polar o-Hf$_{0.5}$Zr$_{0.5}$O$_2$ with 6.25% of the cations replaced by Ce, Hf$_{15}$Zr$_{15}$Ce$_2$O$_{64}$ SQS (one configuration), (001) film, in-plane strain +1% biaxial, single domain, long axis labelled 1, polarization axis labelled 3 with its sense taken from the fluorite parent; DFT (LDA) (remark: not checked against measurements); stiffness coefficient C11: 363 GPa; stiffness coefficient C22: 389 GPa; stiffness coefficient C33: 363 GPa; stiffness coefficient C23: 130 GPa; stiffness coefficient C13: 118 GPa; stiffness coefficient C12: 142 GPa
Ir(acac) + SiH$_2$Cl$_2$ → Ir(SiH$_2$Cl)(acac)Cl (oxidative addition, gas phase), acac: acetylacetonate; ωB97X-D3(BJ); Hirshfeld charge q_Ir in reactant 1: 0.05 e; r(Si-Cl) for the reacting bond of reactant 2: 2.04 angstrom; Si–Cl Mayer bond order in the second reactant (reacting bond): 1.18; Hirshfeld (stockholder) charge of silicon in the second reactant: 0.35 e
single Ru adatom on monolayer WSe$_2$, before reaction with the surface; HSE06+D3(BJ)//r2SCAN+rVV10 (remark: the same calculation in r2SCAN+rVV10 missed its lab check); energy released on adsorbing a free atom from vacuum (positive if exothermic): 2.15 eV
reaction cyclo[CH(SiCl2)CHCHCHCH]* → cyclo[CH(SiCl)CHCHCHCH]* + Cl* on Si-terminated TiSi(210) (axes b < c < a); optB88-vdW//rev-vdW-DF2 (remark: the same calculation in rev-vdW-DF2 missed its lab check); E$_{TS}$ − E$_{IS}$, with the adsorbed reactant as initial state: 0.10 eV
surface dissociation of OH* to H* + O* on Rh(111) precovered by oxygen (7.9 atoms nm⁻²), 1.01 nm² surface supercell; r2SCAN+rVV10//rev-vdW-DF2 (remark: not checked against measurements; the layer rearranges into a higher form than its reference, and a lower one may exist; the search may have missed a lower arrangement of the layer; the slab's lower magnetic state isn't used); reaction energy at infinite separation of the adsorbed species: 0.30 eV
Si dangling bond back-bonded to two N and one O near the Si$_4$O$_5$N$_2$/Si(001) interface, 1.9 Å from interface 1 on the amorphous Si$_4$O$_5$N$_2$ side; TASK (remark: one site in one model; one charge is only metastable; the same calculation in HSE06 missed its lab check); Fermi energy relative to the Si VBM at which charge states 0 and -1 are equally stable: 1.59 eV
Au-Al compound AuAl (space group P2$_1$/m, monoclinic), aluminum-on-gold antisite defect (Al$_\text{Au}$), Au 2e site, nearest neighbor Al at 2.61 Å, β = 92°; RPBE + dilute-defect thermodynamics (remark: not checked against measurements); effective E$_f$ of the defect in stoichiometric material at low T: 0.71 eV
4H-carborundum, rhodium interstitial (Rh$_\text{i}$), total magnetization (μB): 2 for q = +1, 1 for q = 0, metastable minimum for q = 0; hybrid DFT (HSE06) (remark: the spin is unsure; the carrier changes its orbital on the way; one vibration describes it poorly; such barriers missed their lab check, and real ones can be far lower); Marcus barrier for conduction-band electron capture by the +1 charge state: 0.12 eV; height of the crossing point above the initial-state minimum in the configuration coordinate diagram, hole capture at q = 0: 0.64 eV; Marcus barrier height for hole trapping at the defect with charge 0: 0.03 eV
amorphous indium gallium zinc oxide with an atomic ratio of In:Ga:Zn = 3:1:1, In atom (bonded to 6 O; to 5 O without the defect; 3.85 Å from the defect) at interstitial H (charge -1; as H on metal; nearest metals Zn at 1.7 Å, In at 1.9 Å, In at 3.0 Å, In at 3.3 Å and Ga at 3.4 Å); DFT (r2SCAN) (remark: such values missed their lab check, which had only other elements; a learned potential made the glass; usually not the lowest form at this charge); ¹¹⁵In C_Q: 231 MHz; quadrupole asymmetry parameter η: 0.65
amorphous indium gallium zinc oxide with an atomic ratio of In:Ga:Zn = 3:2:1, In atom (bonded to 5 O at 2.09 to 2.21 Å), defect-free, melt-quenched sample 2; DFT (r2SCAN) (remark: such values missed their lab check, which had only other elements; a learned potential made the glass; the sign means little, as η is near 1); ¹¹⁵In C_Q: -245 MHz; quadrupole asymmetry parameter η: 0.96
aqueous [Cu(OH)(H2O)] complex, linear, spin multiplicity 1; ωB97M-V/SMD//B3LYP-D4 with no outer waters; net atomic charge of copper from intrinsic atomic orbitals: 0.70 e; IAO-derived charge of the aquo ligand: 0.11 e; partial charge on the hydroxide ligand from intrinsic atomic orbital analysis: -0.81 e; IAO charge on the most positive H: 0.446 e
Ir(MeCp)(cod) adsorbed on Ir(111), cod: 1,5-cyclooctadiene; optB88-vdW//rev-vdW-DF2 (remark: the same calculation in rev-vdW-DF2 missed its lab check); binding energy to the surface (negative if bound): -1.37 eV; E$_f$ [reference phases: Ir(s), CH$_4$(g), H$_2$(g)]: 13.41 eV
a-GaZnO (Ga:Zn = 2:1), O atom (bonded to 3 Ga and 1 Zn; to 2 Ga and 1 Zn without the defect; 2.88 Å from the defect) at an O vacancy holding one H (charge +1; as H on metal; the missing O was bonded to 2 Ga and 1 Zn; nearest metals Ga at 1.8 Å, Zn at 2.0 Å, Ga at 2.5 Å, Zn at 3.1 Å and Ga at 3.3 Å); DFT (r2SCAN) (remark: not checked against measurements; a learned potential made the glass; without the cell's charged background, about 0.2 eV higher per unit of positive charge; with the core hole its sign may differ); initial-state O 1s core-level shift (CLS) from the mean O binding energy in the defect-free film: 0.22 eV; change in the atom's initial-state O 1s binding energy on introducing the defect: -0.10 eV
amorphous SiO2 with 4.1 Si-CH3 per nm², etch step (*O)3Si(CH3) + HF(g) + HF(g) → (*O)3SiF + CH4(g) + HF(g) (HF replacing CH3, with a second HF as the proton's relay), at the Si that starts bonded to O at 1.62, O at 1.64, O at 1.67 and C at 1.85 Å, whose 1.85 Å bond breaks, 1.45 nm² cell; transition-state theory on RPBE//r2SCAN+rVV10 (remark: r2SCAN+rVV10 missed its lab check on barriers; may include the release of crowding strain; one patch of a glass that a learned potential made; one site of one small amorphous model); log10 of the rate constant in s⁻¹ for reaction from the adsorbed state at 25 °C: -28.5; log10 of the rate constant in s⁻¹ for reaction from the adsorbed state at 250 °C: -11.5; log10 of the rate constant in s⁻¹ for reaction from the adsorbed state at 600 °C: -2.5
a-HfO$_2$ (6.7 OH/nm²), reaction O-H* + HfCpCl3 → O-Hf(C5H5)Cl2* + HCl (HfCpCl3 = trichloro(cyclopentadienyl)hafnium), 1.19 nm² surface unit cell; optB88-vdW//r2SCAN+rVV10 (remark: r2SCAN+rVV10 missed its lab check on barriers; from a constrained structure, not a true saddle; one patch of a glass that a learned potential made); activation barrier from the adsorbed state: 1.01 eV; ΔE‡ relative to the separated reactants: -1.19 eV
TiO$_2$ (anatase, (101) surface, no adsorbates), ordered monolayer of the sulfonic acid C4H10O3S (R-SO3H → RSO3* + H*, R = butyl, H* on a surface anion), molecular coverage 5.17 nm⁻², 2 per periodic cell; optB88-vdW on rev-vdW-DF2 geometries (remark: this kind of calculation missed its lab check; such changes were mostly too negative); vacuum level shift ΔE$_{vac}$ on coating, excluding band bending: -0.91 eV
diffusion of Ge along the Σ9 (221)[1$\bar{1}$0] symmetric tilt grain boundary of fcc Al; DFT (r2SCAN) (remark: this method missed its lab check); migration energy of the substitutional germanium–aluminum vacancy complex along [1$\bar{1}$0]: 0.41 eV; migration energy of the substitutional germanium–aluminum vacancy complex along [11$\bar{4}$]: 0.57 eV; germanium interstitial or interstitialcy migration barrier in the [1$\bar{1}$0] direction: 0.43 eV; germanium interstitial or interstitialcy migration barrier in the [11$\bar{4}$] direction: 0.79 eV
decomposition of surface-bound CHCHO to surface-bound CHCO and hydrogen adatom on W(110); r2SCAN+rVV10//rev-vdW-DF2 (remark: not checked against measurements); reaction energy at infinite separation of the adsorbed species: -0.66 eV
hydrogenated silicon-rich silicon nitride (SRN, a-SiN:H, H atomic fraction 13%) represented by Si$_{52}$N$_{56}$H$_{16}$, reaction Si-N + HF → Si-F + H-N of one molecule with one Si-N bond, one representative scissile bond of 1.75 Å making angles of 108° and 125° at N, first shells: 1 H and 3 N around the attacked Si, 3 Si around the leaving N; PBE0-D3(BJ) on r2SCAN+rVV10 geometries (remark: barely checked against measurements; the glass is a bond-switching model; probably about 0.2 eV too low, to judge by coupled cluster on molecules; the attacked bond doesn't fully break); barrier height ΔE‡ relative to the infinitely separated molecule and glass: 0.77 eV; energy barrier relative to the most stable pre-reaction complex at the bond: 1.22 eV
polar orthorhombic (space group No. 29) ZrO$_2$ with Sn on 3.12% of cation sites and uncompensated V_O on 3.12% of the O sublattice, stress-free, one Zr$_{31}$SnO$_{62}$ SQS, monodomain, 1 = long axis, 3 = polarization direction with fluorite as the nonpolar reference; r2SCAN+rVV10 (remark: not checked against measurements); piezo coefficient d33: -3.2 pm/V; piezo coefficient d31: -3.0 pm/V; piezo coefficient d32: -4.3 pm/V; piezo coefficient d15: -4.5 pm/V; piezo coefficient d24: 8.8 pm/V; effective piezoelectric coefficient d33,f of a clamped film along c: -5.44 pm/V
bixbyite diindium trioxide (space group Ia$\bar{3}$, cubic), beryllium interstitial (Be$_\text{i}$), in the energetically most favorable arrangement on its migration route; hybrid DFT (HSE06) (remark: a rival form or path lies close; not checked against measurements); defect relaxation volume in charge state +2 at E$_F$ = E$_{VBM}$: 11.5 Å^3; charge-state +2 relaxation volume, Fermi level pinned to the conduction band edge: 23.3 Å^3
a-Al$_2$O$_3$ (7.2 OH/nm²), I atom (bonded to Ti; accepting an H bond from O; one of 3 alike) of intact adsorbed TiI4, coverage = 0.90/nm2; PBEsol ΔSCF on r2SCAN+rVV10 geometries (remark: its lab check passed, but had no case like this; one small patch, and a learned potential made the glass; the surface is metastable, as it has a lower form; partly dissociated, with a bond stretched by over 18%; a bond of the surface opens); I 3d5/2 binding energy (referenced to the vacuum level of the adsorbate-free surface, calibrated to one measured line): 623.93 eV
gaseous RuClBr2⁺, triplet, cation of: dibromochlororuthenium; ωB97M-V//ωB97X-D3(BJ) (remark: a ground state's spin is unsure); relative electronic energy of the quintet state (triplet = 0): 0.10 eV
W adatom on free-standing O-doped 1H-WS$_2$ monolayer (one upper-face S replaced by O); HSE06+rVV10 on r2SCAN+rVV10 geometries (remark: not checked against measurements; assumes that the spin changes freely; a lower state that displaces an atom of the sheet isn't counted); E$_b$ for penetration through the sheet, from the most stable site: 3.53 eV
InGaZnO$_4$ quenched into the amorphous state at 270 K ps⁻¹, O atom (bonded to 1 In, 1 Ga and 2 Zn at 1.87 to 2.20 Å), defect-free, melt-quenched sample 1; DFT (r2SCAN) (remark: such values missed their lab check; a learned potential made the glass); C_Q(¹⁷O): -2.18 MHz; quadrupole asymmetry parameter η: 0.74
anatase TiO2 with 7 Sn for Ti in 8 formula units, one quasi-random cell, stress-free, space group P-42m; r2SCAN+rVV10 (remark: not checked against measurements); min(a, b, c): 3.959 angstrom; length of the intermediate cell axis: 3.959 angstrom; length of the longest cell axis: 10.170 angstrom; formula-unit volume: 39.85 Å^3; maximum ionic displacement relative to the ideal sites: 0.12 angstrom
wurtzite GaN with Sc on 20.8% of the cation sites, stress-free, one quasi-random Ga38Sc10N48 cell; DFT (r2SCAN) (remark: not checked against measurements); stiffened longitudinal acoustic velocity along c: 7.50 km s⁻¹
decomposition of surface-bound CH$_3$CH(CH$_3$)OH to surface-bound CH$_3$CH(CH$_3$)O and hydrogen adatom on Mo(110); rev-vdW-DF2 (remark: not checked against measurements); reaction energy at infinite separation of the adsorbed species: -1.58 eV
gaseous Mo(NH2O)(OH)Br2; PW6B95-D3(BJ)//ωB97X-D3(BJ) (remark: the singlet is spin-contaminated, so the true gap may be twice this); singlet–triplet gap (E$_S$ − E$_T$): 32.1 kJ mol⁻¹
elemental silicon, indium–fluorine complex (In$_\text{Si}$–F$_\text{i}$), charge 0, C1 but nearly Cs symmetry, local vibrational mode: the only one, mainly a stretch of Si-F; DFT (r2SCAN); fraction of the mode's kinetic energy localized on the defect's F atom: 0.67; kinetic energy distribution (KED) fraction for one silicon atom 1.65 Å from the defect's fluorine: 0.33; displacement angle θ relative to ⟨111⟩ (defect F): 9 deg
gas-phase reaction TeEt2 + NH3 → TeEt(NH2) + C2H6; PBE0-D3(BJ) (remark: not checked against measurements; the barrier from the reactants' complex may be much higher); enthalpy of activation, ΔH‡, at T = 298 K for a single step, with separated reactants as the zero of enthalpy: 269.5 kJ mol⁻¹; ΔS‡ (298 K, 1 bar), one step, relative to separated reactants: -140 J/(mol K)
magnesium monoxide, niobium at the magnesium position (Nb$_\text{Mg}$), defects of charge +3 at 1 × 10²⁰ cm⁻³, no scattering by free electrons or holes; PBEsol (partly with r2SCAN force constants) + T-matrix and Boltzmann transport (remark: the same calculation in r2SCAN missed its lab check on dopants that give free carriers); κ$_{lat}$ at 300 K with the defects modeled as pure mass disorder: 44.7 W/m-K